Computed values

[r2SCAN meta-GGA] orthorhombic Al₃Fe in No. 63: bulk modulus = 117 GPa
[r2SCAN meta-GGA] monoclinic Ca₂GeO₄ in No. 14: bulk modulus = 101 GPa
[r2SCAN meta-GGA] rhombohedral Sr₃NaSbO₆ in No. 167: bulk modulus = 99 GPa
[r2SCAN meta-GGA] orthorhombic Ta₇B₄C₄ in No. 71: bulk modulus = 321 GPa
[r2SCAN meta-GGA] V5CrMn4 in P4/mmm: bulk modulus = 98 GPa
[r2SCAN meta-GGA] rhombohedral InZn₃Y₄ in No. 166: bulk modulus = 64 GPa
[r2SCAN+rVV10] Eu2(C4O4)2(C2O4)·4H2O in P21/c: bulk modulus = 26 GPa
[r2SCAN meta-GGA] Sc4PtIn12 in Im-3m: bulk modulus = 72 GPa
[r2SCAN meta-GGA] hexagonal CuSm₃SiS₇ in No. 173: bulk modulus = 74 GPa
[r2SCAN+U] tetragonal HfPtMnO₆ in No. 102: bulk modulus = 236 GPa
[r2SCAN meta-GGA] cubic ZnSc₃O in No. 221: bulk modulus = 109 GPa
[r2SCAN meta-GGA] La2RhB10 in Pbam: bulk modulus = 190 GPa
[r2SCAN+rVV10] trigonal Zn₂LaSb₂ in No. 164: bulk modulus = 61 GPa
[r2SCAN meta-GGA] monoclinic Zn₃Ag₉La in No. 12: bulk modulus = 94 GPa
[r2SCAN meta-GGA] tetragonal InAu₄La₂Si₃ in No. 115: bulk modulus = 106 GPa
[r2SCAN meta-GGA] tetragonal AgMg₂Y₃ in No. 123: bulk modulus = 50 GPa
[r2SCAN meta-GGA] tetragonal AuPd₃Ti₂ in No. 99: bulk modulus = 179 GPa
[r2SCAN meta-GGA] orthorhombic SnNiMg₄ in No. 71: bulk modulus = 50 GPa
[r2SCAN meta-GGA] tetragonal ordered IrGa₀.₅Al₀.₅ in No. 123: bulk modulus = 250 GPa
[r2SCAN meta-GGA] cubic AlFe₁₀B₃ in No. 225: bulk modulus = 187 GPa
[r2SCAN meta-GGA] orthorhombic Ir₅Ni₅La₂ in No. 47: bulk modulus = 202 GPa
[r2SCAN meta-GGA] cubic TaKO₃ in No. 221: bulk modulus = 209 GPa [lab value: bulk modulus = 230 GPa]
[r2SCAN meta-GGA] cubic ordered Sr₀.₅Ca₀.₅Sn₂ in No. 216: bulk modulus = 42 GPa
[r2SCAN meta-GGA] tetragonal Sn₄CoFe in No. 97: bulk modulus = 82 GPa